With SevenNet-l3i5 (machine-learned potential), we obtain for B substituting for Be in Be2Ge2P3As (space group C2) (1 in 8) a ΔE_sub of 0.58 eV.

With GGA-PBEsol, we obtain for a (110) surface slab of VO2 (vanadium dioxide) (thickness of about 13 Å, with substitution of the outermost O by Se) an average distance from each atom to its closest neighbor of 1.915 angstrom, a vertical distance between the top and bottom atoms of 14.02 angstrom and a separation between a replacement atom and the closest atom in the rest of the thin film of 2.453 angstrom.

Calculations on YRhIn (space group P-62m) with r²SCAN yield a V/N of 21.2 Å³ per atom.

With LDA, we obtain for the (110) surface of MnCu2Al Heusler alloy (space group Fm-3m) (8.3 Å film) a total magnetic moment per atom of 0.96 μB/atom.

Calculations on a neutral hafnium monovacancy (V(Hf)) in MgHfTi2C (space group #123) (30 atoms per supercell, pure elements as reference) with GGA-PBEsol yield an E_form of 3.74 eV.

With r2SCAN+rVV10, we obtain for a neutral nitrogen monovacancy (V(N)) (site 2 of 8) in Sc3GaAl4N8 (space group #8) (32 atoms per supercell, pure elements as reference) an E_form of 4.71 eV.

With MACE-MPA-0 (machine-learned potential), we obtain for Sn2GeSiO8 (space group #10) a V/N of 10.7 Å³ per atom.

With r²SCAN, we obtain for the (001) surface of La2NiS (space group Cmcm) (8.2 Å film) (remark: doubtful: it includes the strain energy of another functional's geometry) a specific surface energy of 1.05 J/m².

With r2SCAN+D3(BJ), we obtain for the (010) surface of Al5P3As2 (space group Cm) (7.8 Å film) an electron affinity χ of 4.24 eV.

Calculations on BaCa3Co2Na2N2 (space group #69) with PBEsol+DMFT yield a theoretical energy gap of 0.00 eV.

With LDA, we obtain for the (11-20) Np2NSb surface (space group #166) (5.0 Å thick film) a total magnetic moment per atom of 1.99 μB/atom.

With r2SCAN+rVV10, we obtain for the (110) SrReF6 surface (space group #225) (9.2 Å thick film) a theoretical energy gap of 0.43 eV.